Simulation summary

| formula | space group | system | functional | remark | IP [eV] |
|---|---|---|---|---|---|
| Cs2SnBrI3 | Immm | (100) surface, 8.6 Å film | HSE06 hybrid DFT | - | 4.90 |
| Lu2ZrO5 | Cmcm, no. 63 | (001) surface plane, 5.4 Å thick | DFT (PBEsol) | - | 4.39 |
| MgCd2S3 | Immm, no. 71 | (010) surface plane, 10.7 Å thick | rev-vdW-DF2 | - | 5.37 |
| double perovskite Ca2FeOsO6 | - | (010) surface plane, 5.5 Å thick | HSE06 hybrid DFT | doubtful | 5.82 |
| FrZnBi | - | (11-20)-oriented film, ca. 9 Å thick, outermost bismuth exchanged for arsenic | BEEF-vdW | - | 3.46 |
| Cd4ZnSSe4 | R3m | (11-20) surface, 4.2 Å film | r2SCAN meta-GGA | - | 6.05 |
| In3Al2N2P3 | R3m, no. 160 | (11-20) surface plane, 3.8 Å thick | DFT (PBEsol) | - | 5.62 |
| Tl2CdGeS4 | I-42m, no. 121 | (100) surface plane, 7.7 Å thick | DFT-LDA | - | 6.18 |
| Sr3SSe2 | P-3m1 | (11-20) surface, 4.3 Å film | DFT (PBEsol) | - | 4.62 |
| chalcopyrite ZnSnN2 | I-42d | (110) surface, 8.4 Å film | r2SCAN meta-GGA | - | 5.54 |
| Na2Li2HfO4 | C2/m | (001) surface, 18.4 Å film | BEEF-vdW | - | 4.49 |
| Ag2CdSiSeTe3 | Cm | (010) surface, 4.4 Å film | r2SCAN meta-GGA | - | 5.38 |
| BaGaSnSb3 | P21/m, no. 11 | (010) surface plane, 4.5 Å thick | HSE06 hybrid DFT | doubtful: this k-mesh is coarse for a metal | 4.02 |
| YSeO3F | P21/m | (010) surface, 14.0 Å film | r2SCAN+D3(BJ)-ATM | - | 6.93 |
| InAlBi2 | I-42d, no. 122 | (110) surface plane, 4.6 Å thick | sX-LDA | - | 4.82 |
| MgCd4S3Se2 | R3m | (11-20) surface, 6.3 Å film | DFT (PBEsol) | - | 5.79 |
| KHoS2 | R-3m, no. 166 | (11-20) surface plane, 6.0 Å thick | DFT (PBEsol) | not the ground state | 4.22 |
| PtSnS | Pca21 | (100) surface, 15.3 Å film | DFT (PBEsol) | - | 4.73 |
| Sb2AsS2 | C2/m, no. 12 | free-standing 2D crystal, 2 ML | r2SCAN+D3(BJ) | - | 4.59 |
| GaAl2PSb2 | Cm | (010) surface, 10.5 Å film | HSE06 hybrid DFT | - | 5.39 |
| K2NaCrH6 | Fm-3m, no. 225 | (110) surface plane, 11.4 Å thick | HSE06 hybrid DFT | - | 5.83 |
| KScS2 | R-3m, no. 166 | (11-20) surface plane, 3.8 Å thick | r2SCAN meta-GGA | - | 5.57 |
| CaZnSn | Pnma | (001) surface, 4.0 Å film | r2SCAN meta-GGA | - | 2.88 |
| InRhBr6 | C2 | sheet, 1 layer | rev-vdW-DF2 | - | 6.69 |